Q: What does r2SCAN ΔSCF on r2SCAN+rVV10 geometries give for a surface Ti atom (bonded to 5 N, and to C of the adsorbate; 0.1 Å above the adsorbate-free surface's top heavy atom; one of 2 alike) beside the adsorbed product of the step AlMe2* → AlMe* + Me* (earlier: AlMe3 monomer dissociates at its bond to Me) on clean TiN(100) (coverage 0.86 per nm²) (remark: its lab check passed, but had no case like this; the program warned about the relaxation's electronic state; the product may have lower forms)?
A: The core-level Ti 2p3/2 binding-energy shift (relative to the substrate's own line) is 0.42 eV, the initial-state part of the Ti 2p3/2 shift (relative to the substrate's own line) is 0.33 eV and the final-state (screening) part of the Ti 2p3/2 shift (relative to the substrate's own line) is 0.09 eV.